Computed values

Ti(N(CH3)2)2 adsorbed on Si-terminated C54-TiSi2(111) was studied in rev-vdW-DF2, where its q_Bader(ads) equals -0.24 e, its work function shift on adsorption at 1 adsorbate per 1.36 nm² equals -1.00 eV and its highest harmonic wavenumber of the adsorbate equals 3008 cm⁻¹. Within r2SCAN+rVV10, AlCl3 adsorbed on graphite(0001) (coverage 0.77 per nm², intact) is found to have a total Bader charge summed over the adsorbate atoms, net of nuclear charge of -0.03 e and a change in surface work function due to the adsorbate of 0.53 eV. Ru(PF3)5 adsorbed on O-precovered Ru(0001) with 7.5 O atoms per nm² (1.59 nm² cell) was studied in rev-vdW-DF2, where its q_Bader(ads) equals -0.03 e, its ΔΦ (after minus before adsorption) equals -0.20 eV and its highest harmonic wavenumber of the adsorbate equals 901 cm⁻¹. Within rev-vdW-DF2, CH2C(O)CHC(CH)O adsorbed on Rh(111) precovered with 6.0 O per nm² (1.01 nm² cell) is found to have a q_Bader(ads) of -0.49 e, a ΔΦ (after minus before adsorption) of 0.10 eV and a highest harmonic wavenumber of the adsorbate of 3090 cm⁻¹. acetylacetone (enol) adsorbed on bare In0.5Ga0.5As(110) (coverage 0.69 per nm², intact) was studied in r2SCAN+rVV10 (remark: the alloy is an ordered stand-in), where its total Bader charge summed over the adsorbate atoms, net of nuclear charge equals -0.02 e and its change in vacuum level on adsorption equals -1.04 eV. atomic N adsorbed on TiN(111), with a full layer of O in the places of the next N, and H on one O in three (coverage 1.08 per nm²) was studied in r2SCAN+rVV10 (remark: an idealized termination; a bond of the surface opens), where its total Bader charge summed over the adsorbate atoms, net of nuclear charge equals -1.46 e, its change in surface work function due to the adsorbate equals 0.30 eV and its absolute value of the Hirshfeld magnetic moment on the adsorbate equals 0.00 μ_B. Within r2SCAN+rVV10, H2S/a-Ta2O5 with 4.7 surface OH groups per nm² (coverage 0.79 per nm², intact) (remark: one small patch, and a learned potential made the glass; the surface is metastable, as it has a lower form) is found to have a total Bader charge summed over the adsorbate atoms, net of nuclear charge of 0.08 e and a change in vacuum level on adsorption of -0.02 eV. Within r2SCAN+rVV10, iPrOH adsorbed on a free monolayer of h-BN (coverage 0.74 per nm², intact) is found to have a total Bader charge summed over the adsorbate atoms, net of nuclear charge of 0.00 e and a change in vacuum level on adsorption of -0.27 eV.